Computed values

## shorted capacitor of monoclinic (P21/c) Hf0.5Zr0.5O2 (001) between O-ended RuO2(100) electrodes, 8 cation planes thick, ordered alloy, clamped to the polar phase's lattice, twofold axis a along the polar phase's long axis, rutile RuO2 strained to fit the film, abrupt single-domain model
RPBE on r²SCAN+rVV10 geometries results
remark: not checked against measurements; an energy is sensitive to spin; the reference film became distorted at an interface
change in the capacitor's total energy on going from the polar film to this phase: -39 meV per formula unit
share of the energy relative to the polar capacitor due to the two interfaces and the electric field: 0.34 J m-2

## shorted capacitor of tetragonal (P42/nmc) HfO2 (100) between O-ended IrO2(100) electrodes, 8 cation planes thick, clamped to the polar phase's lattice, pseudocubic indices, fourfold axis in the plane along the polar phase's long axis, rutile IrO2 strained to fit the film, abrupt single-domain model
r²SCAN+rVV10 results
remark: not checked against measurements; the electrode is strained by up to 5.1%; the film didn't stay uniform, so its phase and any polarization are only the starting ones; an electrode reconstructed; the reference film became distorted at an interface
change in the capacitor's total energy on going from the polar film to this phase: -4 meV per formula unit

## short-circuited Ir(110)/Hf0.5Zr0.5O2(001)/Ir(110) capacitor with a monoclinic (P21/c) film, 8 cation planes thick, ordered alloy, clamped to the polar phase's lattice, twofold axis a along the polar phase's long axis, fcc Ir strained to fit the film, abrupt single-domain model
RPBE on r²SCAN+rVV10 geometries results
remark: not checked against measurements
change in the capacitor's total energy on going from the polar film to this phase: -71 meV per formula unit
share of the energy relative to the polar capacitor due to the two interfaces and the electric field: 0.03 J m-2